Computed values

Q: What does r²SCAN + spin-orbit coupling give for NiRhPd₂ in No. 8?
A: The m_L(Ni) with the spin axis along [0.85 0 1] is 0.089 μ_B, the m_L(Rh) with the spin axis along [0.85 0 1] is 0.074 μ_B, the Ni orbital magnetic moment (spin quantization axis along [1 0 4̄]) is 0.074 μ_B and the Rh orbital magnetic moment (spin quantization axis along [1 0 4̄]) is 0.070 μ_B.